First-principles data

triclinic Rb5K3Th2Se8 (space group No. 1); HSE; volume 39.7 Å³/atom
tetragonal MnCoGa (space group No. 107); PBEsol+DMFT; largest lasting moment of a d shell in the paramagnet 3.010 μB; largest instantaneous moment of a d shell 3.289 μB
trigonal Ba3OS2 (space group No. 164), V_Ba (q = 0) center (next to 6 S), 24-atom cell; HSE; theoretical widest gap near the Fermi level 2.711 eV; theoretical gap between filled and empty levels 0.000 eV; net spin moment of the cell 2 μB; largest spin moment on one atom 0.277 μB
orthorhombic Y2InN (001) surface (space group No. 63), 4.8 Å film; HSEsol; theoretical band gap 0.00 eV
trigonal YbZn2As2 (11-20) surface (space group No. 164), 8.3 Å film; HISS; theoretical smallest direct gap 1.530 eV
tetragonal GeTe2 (110) surface (space group No. 122), 10.3 Å film; GGA-PBEsol; surface energy 0.37 J/m2
open-framework Si (Si24) (space group No. 63), Ag_Si center (site 1 of 3), 2.78% Ag; GGA-PBEsol (remark: doubtful); net spin moment of the cell 0.332 μB; largest spin moment on one atom 0.030 μB
orthorhombic Al4In2PSb5 (space group No. 39); AM05 (remark: doubtful: it includes the strain energy of another functional's geometry); energy of mixing from In6PSb5 and Al6PSb5 in the Pmm2 structure 3.619 meV/atom
hexagonal Mg4LaCu (space group No. 189); DFT-LDA; density of states within about 0.4 eV of the Fermi level 0.606 states/eV per atom
211 MAX phase Nb2AlC, Re_Al center, 1 in 8; r²SCAN; density of states within about 0.4 eV of the Fermi level 0.414 states/eV per atom
hexagonal Mg2Ge (10-10) surface (space group No. 189), 18.5 Å film; GGA-PBEsol; work function 3.71 eV
tetragonal CuAl6 (101) surface (space group No. 139), 8.4 Å film; GGA-PBEsol; work function 3.92 eV
orthorhombic CuCrO2 (space group No. 63); PBEsol+DMFT; largest lasting moment of a d shell in the paramagnet 2.889 μB; largest instantaneous moment of a d shell 3.040 μB
HfPt2S3Se3, As_S center (site 2 of 3) in a sheet, 1 in 9; r²SCAN; substitution energy 0.60 eV
orthorhombic LaYO3 (space group No. 62), Ba_Y center, 1 in 8; r²SCAN; net spin moment of the cell 1 μB; largest spin moment on one atom 0.470 μB
CoCu6Al (space group R-3m), (11-20) surface, 10.1 Å film; HSE; theoretical band gap 0.00 eV
tetragonal CsNaMg2Bi2 (space group No. 99); evGW@r2SCAN; theoretical band gap 0.86 eV
rhombohedral RhSb3S8 (space group No. 166), two-dimensional structure, 2 layers; HSEsol; density of states within about 0.2 eV of the Fermi level 0.367 states/eV per atom
trigonal Ga7AlAs8 (space group No. 156); r²SCAN; theoretical widest gap near the Fermi level 1.013 eV; theoretical gap between filled and empty levels 1.013 eV
TaNb6 (space group I4/mmm), (100) surface, 8.2 Å film; GGA-PBEsol; work function 3.70 eV
Pb5Se3Te2 (space group Immm), (010) surface, 6.3 Å film; r²SCAN; electron affinity 3.20 eV
trigonal LaYZn2In2 (space group No. 164); GGA-PBEsol (remark: without LO-TO splitting); top optical phonon 191 cm-1
rhombohedral Cs2BrClF12 (space group No. 148); SevenNet-0 (machine-learned potential); elastic constant C44 4.53 GPa; highest zone-centre vibration of the computed cell 587.1 cm⁻¹; energy of mixing from CsClF6 and CsBrF6 in the R-3 structure -3.383 meV/atom; Poisson's ratio (Hill average) 0.285; longitudinal speed of sound in a polycrystal 2.381 km/s; transverse speed of sound in a polycrystal 1.305 km/s
Cs2Rb2HgBi2 (space group R-3m); PET-OMAD-S (machine-learned potential); shear modulus (Hill average) 4.05 GPa; Young's modulus (Hill average) 10.60 GPa; elastic constant C11 15.09 GPa; elastic constant C12 4.70 GPa; elastic constant C13 5.02 GPa; elastic constant C33 25.13 GPa